Simulation summary

Calculations on ordered Si0.5Sn0.5 in P63mc ((0001) biaxial strain, ε = +2%) with GFN1-xTB (tight binding) yield an energy relative to the unstrained cell of 7.929 meV/atom and a mean in-plane stress, positive in tension of 2.264 GPa.